formula & case & functional & remark & short lattice constant of the pseudocubic cell [Å] & second-longest pseudocubic lattice parameter [Å] & longest pseudocubic lattice parameter [Å] \\
\hline
(Zn, Mo) co-doped monoclinic ZrO$_2$ (P21/c) with 6.25% Zn and 6.25% Mo on the cation sites & fully relaxed, single Zr$_{28}$Zn$_2$Mo$_2$O$_{64}$ SQS & r2SCAN+rVV10 & not checked against measurements & 5.106 & 5.211 & 5.270 \\